Ba2TiSnO6 (P4/mmm) | PBEsol | mean electron mass: 0.39 electron masses